Simulation summary

compound & space group & system & theory & density of states within about 0.2 eV of the Fermi energy [states/eV per atom] \\
\hline
Rh$_{2}$Si & Pnma & (010) slab, 7.8 Å film & HSE06 & 0.532 \\
Zr6PtPd & I4/mmm & (100) surface, 11.7 Å film & LDA & 0.957 \\